Calculated properties

[r²SCAN+rVV10] otherwise H-covered Ge(001)-2×1, reaction Ga(CH3)2* + H* → GaCH3* + CH4(g) (elimination from an adsorbed fragment; the group's CH3 leaves with the other site's H) at neighbouring atoms of two dimers in one row (Ge-Ga(CH3)2 and Ge-H), 2.56 nm² cell: ZPE correction to the barrier = -0.05 eV, ΔZPE of reaction (to separated products) = 0.04 eV
[r²SCAN-D4//ωB97X-D3(BJ)] gaseous B(OH)2, name: dihydroxoboron (remark: not checked against measurements): vertical IE = 8.57 eV, adiabatic ionisation energy = 6.92 eV, vertical electron affinity = 0.04 eV, EA_ad = 0.27 eV, vertical detachment energy (VDE) of the anion = 0.55 eV
[a mean-field microkinetic model on RPBE//rev-vdW-DF2 (worse than guessing on published processes)] Ta(N(CH3)2)5/AlH(CH3)2 thermal ALD of Al3Ta on Al-terminated Al3Ta(110), doses: 10 Pa for 2 s then 100 Pa for 10 s, with 5 s purges (remark: this model missed its lab check; the model has no sink for the precursor's carbon, so any that stays limits growth; the cycles deposit an excess of the co-reactant's metal; the co-reactant alone keeps depositing its own metal): net Al deposition per ALD cycle at 200 °C = 2.2 atoms/nm², net Ta deposition per ALD cycle at 200 °C = 0.00 atoms/nm², net Al deposition per ALD cycle at 300 °C = 8.4 atoms/nm², net Ta deposition per ALD cycle at 300 °C = 0.00 atoms/nm², net Al deposition per ALD cycle at 400 °C = 260 atoms/nm², net Ta deposition per ALD cycle at 400 °C = 0.00 atoms/nm²
[rev-vdW-DF2] OH-terminated amorphous SiO2 (4.1 OH nm⁻²), band of the Si-O stretch of O bonded to Hf and Si (mixed with the Si-O stretch of OH bonded to Si; motion of the slab's own bonds; one mode per cell) at the reacting site before the step O-H* + O-Hf(C5H5)(NMe2)2* → (O)2Hf(C5H5)(NMe2)* + HNMe2 (earlier: HfCp(NMe2)3 binds at O-H and loses NMe2 as HNMe2), 1.5 nm² supercell (remark: such values missed their lab check in r2SCAN+rVV10; one small patch, and a learned potential made the glass): harmonic frequency = 949 1/cm
[scalar-relativistic r²SCAN] Ag–Bi pair (neutral atoms, isolated), lowest state found, referenced to the free atoms (remark: not checked against measurements): potential energy of interaction with the atoms 0.4 Å apart = 8585.0 eV, potential energy of interaction with the atoms 0.45 Å apart = 6011.3 eV, potential energy of interaction with the atoms 0.5 Å apart = 4356.1 eV, potential energy of interaction with the atoms 0.6 Å apart = 2455.2 eV, potential energy of interaction with the atoms 0.7 Å apart = 1426.1 eV, potential energy of interaction with the atoms 0.8 Å apart = 849.3 eV
[HSE06 on r²SCAN geometries] a-In–Ga–Zn–O with cation ratio In:Ga:Zn = 2:2:1, O atom (bonded to 2 In and 1 Zn; to 3 In and 1 Zn without the defect; 1.81 Å from the defect) at interstitial H (charge -1; as a hydroxyl; nearest metals In at 2.5 Å, Zn at 2.5 Å, In at 2.9 Å, Zn at 3.0 Å and In at 3.2 Å) (remark: such values missed their lab check; a learned potential made the glass; metals trap two of the electrons, and in HSE06 such forms are almost never as stable as charge +1; includes a lasting rearrangement of the glass): ¹⁷O quadrupolar coupling constant C_Q = -3.62 MHz
[transition-state theory on ωB97M-V//r²SCAN+rVV10] amorphous Al2O3 with 7.2 OH per nm², reaction [C4H10O3P]* + Mo(cht)(CO)3 → [C4H10O3P]Mo(cht)(CO)2* + CO (Mo(cht)(CO)3 = tricarbonyl(cycloheptatriene)molybdenum) at a full inhibitor layer of butylphosphonic acid (bound by BuPO3H2 + OH* → PC4H10O3* + H2O; 5.4 per nm²), less one molecule per cell,, 1.11 nm² cell, gas at 10 Pa (remark: not checked against measurements; one patch of a glass that a learned potential made; the reference layer relaxed to a lower form; the separated products may be too high; the slab has a lower form; with estimated vibrations): Arrhenius activation energy for product desorption into the gas phase at 250 °C = 0.45 eV, log10 of the desorption rate constant of the gaseous product in s⁻¹ at 250 °C = 11.5
[LAK on r²SCAN geometries] am-Ga2O3, Ga atom (bonded to 5 O; 2.16 Å from the defect) at an O vacancy (charge +2; the missing O was bonded to 3 Ga; nearest metals Ga at 2.2 Å, Ga at 2.3 Å, Ga at 2.7 Å, Ga at 3.3 Å and Ga at 3.8 Å) (remark: such values missed their lab check; a learned potential made the glass; the sign means little, as η is near 1): gallium-71 quadrupolar coupling C_Q = 6.5 MHz
[PBEsol] RP-phase Ca2HfO4, Pbca, epitaxial (001) film, biaxial strain 0% (remark: not checked against measurements): frequency of the lowest optical mode at Γ in the 28-atom cell without LO-TO splitting = 66 1/cm, highest optical phonon frequency at q = 0 (28-atom cell, no non-analytical correction) = 757 1/cm
[r²SCAN+rVV10] hydroxylated monoclinic HfO2(-111), with 2.3 terminal OH and 2.3 bridging OH per nm², band of the umbrella of CH3 bonded to Si (3 modes per cell) at the reacting site after the step O-H* + SiMe3Cl → O-SiMe3* + HCl, 1.3 nm² cell (remark: such values missed their lab check in r2SCAN+rVV10; the product may have lower forms): lowest harmonic frequency in the band = 1240 1/cm, harmonic wavenumber of the highest mode in the band = 1269 1/cm, harmonic frequency (E ⊥ surface) = 1268 1/cm, IR frequency in the harmonic approximation, with the E-field along the surface = 1249 1/cm
[rev-vdW-DF2//r²SCAN+rVV10] clean (0001) surface of ruthenium, reaction HfCp(NMe2)3 → Hf(C5H5)(NMe2)2* + NMe2* (HfCp(NMe2)3 = (cyclopentadienyl)tris(dimethylamido)hafnium) at a full inhibitor layer of bis(dimethylamino)dimethylsilane (bound by SiMe2(NMe2)2 → SiC6H17N2* + ½ H2; 1.9 per nm²), 1.57 nm² surface unit cell (remark: not checked against measurements; a product has no bond to the surface, and might desorb; the inhibitors move aside, over an unknown barrier): ΔE_rxn (separated reactants → adsorbed products) = 1.01 eV
[rev-vdW-DF2 with HSE06 band edges] ZrSiO4 (I4_1/amd, No. 141), Ti_Zr center, each chemical potential set to the energy per atom of the pure element (remark: not checked against measurements): formation energy with the Fermi level at midgap = 2.31 eV, lowest-formation-energy charge state at midgap = 0.00 e
[r²SCAN+rVV10] (B, Y) co-doped layered hexagonal AlN with 12.5% B and 12.5% Y on the cation sites, layers held flat, cell and ions relaxed to zero stress, single Al36B6Y6N48 SQS cell (remark: the same calculation in HSE06 missed its lab check): computed E_gap (counting any defect levels) = 2.8 eV
[B2GP-PLYP-D3(BJ)//ωB97X-D3(BJ)] GeH(OH)2 + OH dissociation channel of the isolated GeH(OH)3 molecule (remark: not checked against measurements): bond dissociation energy (BDE) at 0 K = 4.51 eV
[optB88-vdW//rev-vdW-DF2] dissociation of adsorbed C2H5 into adsorbed CH3 and CH2 on the Si-terminated (112) surface of tetragonal MoSi2 (remark: not checked against measurements): ΔEr (each adsorbed species calculated separately) = 0.00 eV
[PBE0-D3(BJ)] gaseous Ir(MeCp)(C4H6), C4H6: butadiene: shortest Ir-C distance, centre to ligand = 2.108 Å, max. Ir-C bond length (central atom to ligand) = 2.242 Å, intrinsic atomic orbital (IAO) charge of the central Ir atom = 0.78 e, atoms-in-molecules (AIM) charge of the central Ir atom = 0.56 e